DFT results

Ba4Ti3O10 in Fmm2, (110) surface, ending in half a plane of O over half a plane of O, BaO, Ti, half a plane of O and BaO, from the bulk band edges
functional: r²SCAN
E<sub>vac</sub> − E<sub>CBM</sub>: 2.9 eV

alpha-SrCN<sub>2</sub>, (010)-oriented surface, outermost layer SrCN<sub>2</sub>, subsurface SrCN<sub>2</sub>, from the bulk band edges
functional: HSE06
E<sub>vac</sub> − E<sub>CBM</sub>: 0.2 eV

monoclinic BiIn<sub>2</sub>GaS<sub>6</sub> in #11, Si<sub>Ga</sub> center
functional: r2SCAN+rVV10 with HSE06 band edges
remark: further charges may be stable
E(+/−) - E<sub>VBM</sub>: 2.56 eV
E<sub>CBM</sub> - E(+/−): 0.16 eV

Cu2Ga2Te3S in C2, Ga on Cu's site, in the growth that favours it most
functional: r2SCAN+rVV10 with HSE06 band edges
remark: further charges may be stable
formation energy at the VBM for charge state +2: 0.04 eV
formation energy at the VBM for charge state +1: 0.93 eV
formation energy at the VBM for charge state 0: 1.73 eV

tetragonal Ca<sub>6</sub>MoO<sub>8</sub> in #139, (110)-oriented surface, outermost layer O, subsurface Ca<sub>4</sub>O<sub>2</sub>, from the bulk band edges
functional: HSE06
E<sub>vac</sub> − E<sub>VBM</sub>: 2.9 eV

bixbyite In<sub>2</sub>O<sub>3</sub> in #206, vacancy-assisted diffusion of substitutional La on In sites, -3 charge state
functional: HSE06
migration barrier for 3D percolation: 2.38 eV
maximum saddle-point energy of jumps in which the solute moves: 1.86 eV

tetragonal NaLi<sub>3</sub>SiO<sub>4</sub> in #88, Tm<sub>Na</sub> center
functional: DD-RSH-CAM
remark: further charges may be stable; 4f levels left out
E(2+/+) - E<sub>VBM</sub>: 7.00 eV
E<sub>CBM</sub> - E(2+/+): 2.23 eV
E(+/0) - E<sub>VBM</sub>: 7.54 eV
E<sub>CBM</sub> - E(+/0): 1.69 eV

tetragonal Sr<sub>2</sub>RhTaO<sub>6</sub> in #87, H<sub>i</sub> center, in the growth environment that most promotes this defect
functional: r2SCAN with HSE06 band edges
formation energy at the VBM for charge state +1: -0.10 eV
formation energy at the VBM for charge state 0: 2.34 eV
formation energy at the VBM for charge state -1: 5.18 eV

triclinic SrCo<sub>2</sub>(AsO<sub>4</sub>)<sub>2</sub> in #2, (001)-oriented surface, outermost layer Sr, subsurface 2 O
functional: r2SCAN+U
energy of filled surface states above the top of the valence band: 0.16 eV
average surface stress (f<sub>xx</sub> + f<sub>yy</sub>)/2 (positive in tension): 0.0 N/m

tetragonal LaTi<sub>2</sub>Ir<sub>2</sub> in #139, (001)-oriented surface, outermost layer a half layer of La, subsurface Ir
functional: r²SCAN
vacuum work function: 2.8 eV

cubic InAl<sub>3</sub>As<sub>4</sub> in #215, excess electron self-trapped as a small polaron
functional: r²SCAN
remark: no self-trapped carrier was found
energy gain of the trapped state over the delocalized state: 0.00 eV

Nb2O3 in R-3, (01-12) surface, ending in NbO (out of NbO2) over O (out of NbO2) and NbO, from the bulk band edges
functional: r²SCAN
E<sub>vac</sub> − E<sub>VBM</sub>: 3.4 eV